| compound | symmetry | functional | shear modulus (Hill average) [GPa] | Young's modulus (Hill average) [GPa] | elastic constant C11 [GPa] | elastic constant C12 [GPa] | elastic constant C13 [GPa] | elastic constant C33 [GPa] |
|---|---|---|---|---|---|---|---|---|
| NbTaCN | #156 | PET-OMat-S (machine-learned potential) | 135.8 | 351.0 | 418.9 | 133.2 | 246.6 | 518.0 |
| MgCu2SnTe4 | I-4 | PET-MAD-S 1.6 (machine-learned potential) | 16.84 | 44.95 | 58.43 | 38.77 | 39.14 | 57.61 |
| CuAuGa2Se4 | I-4 | SevenNet-l3i5 (machine-learned potential) | 16.54 | 45.22 | 72.63 | 49.57 | 49.02 | 70.63 |
| YMgKN2 | #115 | MACE-MPA-0 (machine-learned potential) | 20.69 | 53.53 | 94.84 | 61.93 | 11.54 | 60.78 |